Simulation summary

According to PBE+D3(BJ), KAgAlF5 (Pmmm) has an atomic volume of 15.5 Å³ per atom.

At the PBEsol level, monoclinic PdNi$_4$ (C2/m) shows an a-axis lattice constant of 8.342 Å, a b-axis length of 2.552 Å, a lattice parameter c of 6.164 Å, a calculated density of 10.02 g/cc, a mean nearest-neighbour distance of 2.441 Å and a lattice angle β of the conventional cell of 120.5 degrees.

At the LDA level, a (100)-oriented monoclinic Nb$_2$Mo$_3$ surface (C2/m) (6.5 Å film) shows a N(E) within ~0.2 eV of E$_F$ of 1.205 states/eV per atom.

According to HSE06@PBE, a (112̄0) slab of Al₂GaInN₄ (P3m1, #156) (8.1 Å film) has a calculated E$_g$^dir of 2.411 eV.

According to PBE, a (010)-oriented orthorhombic lanthanum tantalate surface (7.3 Å film) has an electron affinity χ of 3.04 eV.

At the WC level, a (010)-oriented monoclinic GeSi$_2$N$_4$ surface (P2$_1$/m) (5.9 Å film) shows an ionisation energy of 6.06 eV.

At the PBEsol level, the (110) surface of SiGeO4 (C2221) (10.0 Å film) shows a mean nearest-neighbour distance of 1.673 Å and a shortest interatomic distance of 1.631 Å.

According to revTPSS, a neutral Ti monovacancy (V$_\text{Ti}$) in tetragonal TiWAl$_6$ (P4/mmm) (32-atom cell) has a N(E) within ~0.4 eV of E$_F$ of 0.399 states/eV per atom.